Calculations on Rb2PbSnGeSe4 (Cm) with rMS-RPBEl (remark: doubtful: it includes the strain energy of another functional's geometry) yield an alloy formation enthalpy from the C2/m parent compounds Rb2PbSn2Se4 and Rb2PbGe2Se4 of -4.093 meV per atom.